DFT results

When the reaction Mo(CO)6 → Mo(CO)5* + CO* at a full inhibitor layer of (dimethylamino)dimethyl(octyl)silane (bound by SiMe2(nOct)(NMe2) → SiC11H26N* + CH3*; 1.3 per nm²) on bare W(110) surface (A = 1.48 nm² per cell) is calculated with r2SCAN+rVV10 (remark: the inhibitors move aside, over an unknown barrier), the atoms-in-molecules (AIM) charge of the reacting Mo atom at the transition state is 1.36 e and the atoms-in-molecules (AIM) charge of the reacting C atom at the transition state is -0.06 e.

When the reaction [C6H6N]* + Si(OH)(OtBu)3 → OH* + [C6H6N]Si(OtBu)3* (Si(OH)(OtBu)3 = tris(tert-butoxy)(hydroxy)silane) at a full inhibitor layer of aniline (bound by aniline → C6H6N* + ½ H2; 2.6 per nm²), less one molecule per cell, on bare Mo(110) surface (A = 1.54 nm² per cell) is calculated with r2SCAN+rVV10, the atoms-in-molecules (AIM) charge of the reacting Mo atom at the transition state is 0.31 e, the atoms-in-molecules (AIM) charge of the reacting N atom at the transition state is -1.41 e, the atoms-in-molecules (AIM) charge of the reacting Si atom at the transition state is 3.29 e and the atoms-in-molecules (AIM) charge of the reacting O atom at the transition state is -1.28 e.